First-principles data

Zr5Se8 [Cm]
functional: r2SCAN+rVV10
crystal density: 5.88 g cm⁻³
signed distance to the hull of all other phases (positive above): 78 meV atom⁻¹
cohesive energy: 5.46 eV/atom
DOS at the Fermi level: 0.45 per eV per atom

TiCoBi [F-43m]
functional: DFT (PBEsol)
incompressibility: 138 GPa